crystal & space group & system & functional & remark & result \\
\hline
ZrRb2Cl4Br2(1 0 1) surface & I4/m & 11.9 Å thick layer & PET-MAD-S 1.6+D3(BJ) (machine-learned potential) & - & E_surf 0.15 J/m^2 \\
3R-molybdenum(IV) sulfide & - & yttrium atom occupying a molybdenum lattice site (YMo), site fraction 1/12 & vdW-DF-cx & doubtful: it includes the strain energy of another functional's geometry & ΔE_sub 0.81 eV \\
Co2GdB2 & - & slab cut parallel to the (101) plane, ~10 Å thick, outermost Co replaced by Fe & r²SCAN & - & mean density of states in a window of roughly ±0.2 eV centred on EF 0.390 states/eV per atom; near-EF spin polarization 40.69 %; maximum site-projected spin moment 7.096 μB \\
CuNi2PdSc4 & R-3m & neutral antisite copper on the scandium sublattice (CuSc) (next to 3 Cu, 4 Ni and 1 Pd), periodic cell with 32 atoms & LDA & - & mean density of states in a window of roughly ±0.4 eV centred on EF 0.697 states/eV per atom \\
Cu12As4PS15 & Cm & - & r2SCAN+SOC & - & mean density of states in a window of roughly ±0.4 eV centred on EF 0.255 states/eV per atom \\
SnSc2N & - & slab cut parallel to the (11-20) plane, thickness ≈ 10 Å, indices referred to the ordered cell, Y substituted for the outermost Sc & vdW-DF3-opt2 & - & mean density of states in a window of roughly ±0.2 eV centred on EF 0.501 states/eV per atom \\
GaIn5PAs5 & Cm & - & r²SCAN & - & formation energy referenced to the Cm phases of Ga6PAs5 and In6PAs5 8.538 meV atom⁻¹ \\
Ga2In3AsSb4(0 1 0) surface & Cm & 8.9 Å thick layer & HSE06 & - & electron affinity 3.72 eV \\
Pb3SSe2(0 1 0) surface & C2/c & 6.4 Å thick layer & HSE06 & doubtful & electron work function 4.42 eV \\
In7Sr2Ge & P-4m2 & neutral interstitial strontium (Sr(i)), periodic cell with 30 atoms & r²SCAN & - & mean density of states in a window of roughly ±0.4 eV centred on EF 0.369 states/eV per atom \\
ordered Hf0.25Zr0.75S2 & P2/m & 2D sheet, 2 ML & PBEsol & doubtful & electron effective mass 0.49 m0 \\
LiH2AsOF6 & Imma & neutral H vacancy, 44-atom cell & OFR2 & - & net spin magnetisation per cell 1 μB \\
Cr2B & Fddd & - & MVS & - & mean density of states in a window of roughly ±0.4 eV centred on EF 0.794 states/eV per atom \\
IrCaO4(0 1 0) surface & P21/c & 10.3 Å thick layer & LDA & - & magnetic moment 0.03 Bohr magnetons per atom \\
Ga2ScF9 & P-3m1 & - & r²SCAN & doubtful: two programs disagree under PBEsol & mean atomic volume 14.4 Å³ per atom \\
SrFe2P4 & I4/mmm & neutral P-on-Fe antisite, 28-atom cell, from the pure elements & PET-OMat-S (machine-learned potential) & - & formation energy E_f 2.96 eV \\
Hf2Mg3(11-20) surface & R-3m & 9.5 Å thick layer & r²SCAN & - & E_surf 1.36 J/m^2 \\
Ba6Na16N & Im-3m & neutral interstitial barium (Ba(i)), periodic cell with 46 atoms & r2SCAN+SOC & - & mean density of states in a window of roughly ±0.4 eV centred on EF 0.747 states/eV per atom \\
AuLiH2 & R-3m & - & LDA & - & computed min. direct gap 0.544 eV \\
Cs2AgFeCl6 & Fm-3m & (110) surface, 10.7 Å film & AM05 & not the ground state & ionization energy 5.45 eV \\
Ir7Ti & Fm-3m & - & HSE06 & - & mean density of states in a window of roughly ±0.4 eV centred on EF 0.531 states/eV per atom \\
A15 Mo3Si & Pm-3n & - & AM05 & - & mean density of states in a window of roughly ±0.4 eV centred on EF 0.480 states/eV per atom \\
Rh2PtIn & I4/mmm & (100) surface, 8.0 Å film & HSE06 & - & electron work function 4.90 eV \\
GaPtBa(0 0 1) surface & P213 & 3.4 Å thick layer & r²SCAN & - & average nearest-neighbour interatomic distance 2.598 Å; height difference between the highest and lowest nuclei in the film 2.050 Å; shortest nearest-neighbor distance 2.402 Å \\